[r²SCAN] O9 Rh1 Sr3 Ti2 (space group P-3m1): perceptual lightness L* = 52, a* = 5, b* = -10, CIELAB chroma C* = 12
[r2SCAN+U] Cr1 F6 Zn1 (space group R-3): shear modulus μ = 30.7 GPa, elastic modulus = 70.0 GPa, Poisson's ratio = 0.14, mass density = 4.02 g cm⁻³, modulus of hydrostatic compression = 28.0 GPa, A_U = 2.3